First-principles data

Formula; Case; Method; Remark; IR intensity per cell with the field normal to the surface [km/mol]
OH-terminated α-cristobalite SiO2(101) with 4.9 single Si-OH groups per nm²; "band of the O-H stretch of OH bonded to Si (the higher in wavenumber of 2 such; one mode per cell) at the reacting site before the step La-O-H* + HfCl4 → La-O-HfCl3* + HCl (earlier: LaCp3 binds at O-H and loses Cp as CpH, then H2O replaces the grafted group's Cp with OH, releasing CpH (twice)), simulation cell of 1.6 nm²"; PBEsol; "not checked against measurements; other bonds also changed, which the equation doesn't show"; 47